Computed values

Ca3Ga2Ge3 in Cmcm by r²SCAN => average net Bader charge per Ca atom 1.36 e, average net Bader charge per Ga atom -0.50 e, average net Bader charge per Ge atom -1.03 e
NbPd$_2$ in I4/mmm, tetragonal by r²SCAN => average net Bader charge per Nb atom 1.47 e, average net Bader charge per Pd atom -0.73 e
RbGdHgS$_3$ in Cmcm, orthorhombic by r2SCAN+rVV10 => average net Bader charge per Rb atom 0.84 e, average net Bader charge per Gd atom 1.94 e, average net Bader charge per Hg atom 0.37 e, average net Bader charge per S atom -1.05 e
Ag$_3$AlS$_3$ in P2$_1$/c, monoclinic by r²SCAN => average net Bader charge per Ag atom 0.42 e, average net Bader charge per Al atom 2.34 e, average net Bader charge per S atom -1.20 e